VInAs (C2) was studied in PBEsol, where its computed band gap equals 0.0 eV.

NiCuSbAs (P3m1) was studied in PET-OMat-S (machine-learned potential), where its elastic constant C44 equals 22.92 GPa, its Poisson's ratio from the Hill-averaged bulk and shear moduli equals 0.368, its polycrystalline longitudinal elastic wave velocity vl equals 4.215 km/s, its vt (polycrystal) equals 1.928 km/s and its Debye temperature derived from elastic moduli equals 251.1 K.

VMoSe3S (P3m1) (at 2 GPa) was studied in LDA, where its net spin moment equals 0.0 μB per atom.

ordered W0.8Mo0.2 (C2/m) (biaxial ε∥ = +2.4%, (100) plane) was studied in BLYP, where its electronic DOS in a window of about ±0.2 eV centered on the Fermi energy equals 0.550 states/eV per atom, its E_strain equals 25.05 meV atom⁻¹ and its ⟨σ∥⟩ (tension positive) equals 9.772 GPa.